{"compound": "ScHfAu2 intermetallic", "space_group": "I4/mmm, no. 139", "system": "lattice fixed to that of ScHfIr2", "method": "DFT (r2SCAN)", "average nearest-neighbor distance ⟨dNN⟩ [Å]": 2.812, "Au-site bond length averaged over the 14 nearest neighbours [Å]": 2.997}
{"compound": "vanadium nickel silicide VNi2Si2", "space_group": "I4/mmm, no. 139", "system": "lattice fixed to that of TaNi2Si2", "method": "DFT (r2SCAN)", "average nearest-neighbor distance ⟨dNN⟩ [Å]": 2.344, "V-site bond length averaged over the 16 nearest neighbours [Å]": 2.910}
{"compound": "AlSbO4", "space_group": "P2_1/c, no. 14", "system": "lattice fixed to that of ScSbO4", "method": "DFT (r2SCAN)", "average nearest-neighbor distance ⟨dNN⟩ [Å]": 2.022, "Al-site bond length averaged over the 6 nearest neighbours [Å]": 2.044}
{"compound": "indium selenide InSe", "space_group": "Pnnm, no. 58", "system": "lattice fixed to that of InS", "method": "DFT (r2SCAN)", "average nearest-neighbor distance ⟨dNN⟩ [Å]": 2.599, "Se-site bond length averaged over the 3 nearest neighbours [Å]": 2.639}
{"compound": "lutetium scandium tungsten oxide Lu5ScWO12", "space_group": "P1, no. 1", "system": "lattice fixed to that of YLu5WO12", "method": "DFT (r2SCAN)", "average nearest-neighbor distance ⟨dNN⟩ [Å]": 2.057, "Sc-site bond length averaged over the 7 nearest neighbours [Å]": 2.289}
{"compound": "AgGaSe2", "space_group": "R-3m", "system": "on the lattice of AgAlSe2", "method": "hybrid DFT (HSE06)", "average nearest-neighbor distance ⟨dNN⟩ [Å]": 2.484, "Ga-site bond length averaged over the 6 nearest neighbours [Å]": 2.563}
{"compound": "Ti6Nb3NiPd2 intermetallic", "space_group": "Cmmm, no. 65", "system": "under +3.38% shear between [100] and [001]", "method": "DFT (r2SCAN)", "average nearest-neighbor distance ⟨dNN⟩ [Å]": 2.692, "shortest bond length from Ni to its first coordination sphere [Å]": 2.661, "first-shell Ni bond distance (max.) [Å]": 2.778}
{"compound": "ScAlN2", "space_group": "R-3m", "system": "+2.25% shear strain between [1-100] and [11-20]", "method": "DFT (r2SCAN)", "average nearest-neighbor distance ⟨dNN⟩ [Å]": 2.098, "shortest bond length from Al to its first coordination sphere [Å]": 2.065, "first-shell Al bond distance (max.) [Å]": 2.108}
{"compound": "Ni2Al intermetallic", "space_group": "Fd-3m, no. 227", "system": "lattice fixed to that of Ni2In", "method": "DFT (r2SCAN)", "average nearest-neighbor distance ⟨dNN⟩ [Å]": 2.572, "Al-site bond length averaged over the 16 nearest neighbours [Å]": 2.884}
{"compound": "zincblende CdS", "space_group": "F-43m, no. 216", "system": "+2.4% axial strain along [111] at fixed cross-section", "method": "DFT (r2SCAN)", "average nearest-neighbor distance ⟨dNN⟩ [Å]": 2.564, "shortest bond length from S to its first coordination sphere [Å]": 2.564, "first-shell S bond distance (max.) [Å]": 2.573}
{"compound": "Zr4AlAsN2", "space_group": "P-6m2, no. 187", "system": "lattice fixed to that of Ti4AlAsN2", "method": "DFT (r2SCAN)", "average nearest-neighbor distance ⟨dNN⟩ [Å]": 2.275, "Zr-site bond length averaged over the 3 nearest neighbours [Å]": 2.159}
{"compound": "Sc2ZrAg3 intermetallic", "space_group": "P4/mmm, no. 123", "system": "lattice fixed to that of Sc2ZrPd3", "method": "DFT (r2SCAN)", "average nearest-neighbor distance ⟨dNN⟩ [Å]": 2.840, "mean distance between the Ag site and its first-shell neighbors [Å]": 3.015}
{"compound": "ordered In0.5Ga0.5P0.5Sb0.5", "space_group": "P3m1, no. 156", "system": "under +2.25% shear between [0001] and [1-100]", "method": "hybrid DFT (HSE06)", "average nearest-neighbor distance ⟨dNN⟩ [Å]": 2.491, "shortest bond length from In to its first coordination sphere [Å]": 2.583, "first-shell In bond distance (max.) [Å]": 2.832}
{"compound": "BaHfSe3", "space_group": "R-3c", "system": "on the lattice of BaHfS3", "method": "hybrid DFT (HSE06)", "average nearest-neighbor distance ⟨dNN⟩ [Å]": 2.641, "Se-site bond length averaged over the 2 nearest neighbours [Å]": 2.532}
{"compound": "VNO", "space_group": "P2_1/c, no. 14", "system": "lattice fixed to that of NbNO", "method": "DFT-PBEsol", "average nearest-neighbor distance ⟨dNN⟩ [Å]": 1.786, "V-site bond length averaged over the 7 nearest neighbours [Å]": 2.106}
{"compound": "Ta3Mn2Fe intermetallic", "space_group": "P4/mmm, no. 123", "system": "lattice fixed to that of V3Mn2Fe", "method": "DFT-PBEsol", "average nearest-neighbor distance ⟨dNN⟩ [Å]": 2.452, "Ta-site bond length averaged over the 8 nearest neighbours [Å]": 2.455}